{"formula": "Li4GeO4", "sg": "Cmcm", "case": "Li on Ge's site", "xc": "DD-RSH-CAM", "transition level above valence band (-2/-3) [eV]": 6.26, "transition level below conduction band (-2/-3) [eV]": 2.39}
{"formula": "Rb3W2Cl9", "sg": "No. 194", "case": "(0001)-oriented surface, top layer Rb, then 3 Cl, from the bulk band edges", "xc": "r2SCAN+U+rVV10", "electron affinity [eV]": 2.00}
{"formula": "spinel Cu2GeO4", "sg": "No. 141", "case": "neutral V(O), O-rich", "xc": "DFT (r2SCAN)", "unrelaxed formation energy [eV]": 3.79, "change of net moment [μB]": 0.0}
{"formula": "Ba2Sn", "sg": "No. 62", "case": "(101)-oriented surface, top layer BaSn, then Ba", "xc": "DFT (r2SCAN)", "filled surface states above valence top [eV]": 0.11, "tensile surface stress averaged over directions [N/m]": 0.1}